Computed values

r2SCAN+U gives MoV<sub>2</sub>K<sub>3</sub>O<sub>8</sub> [P-3m1] an average spin moment per Mo atom including induced moments of 3 μB.

HSE06 gives VPbNaCl<sub>6</sub> [P312] a calculated direct gap E<sub>g</sub>^dir of 2.86 eV and a bandgap calculated with spin–orbit coupling (SOC) of 2.84 eV.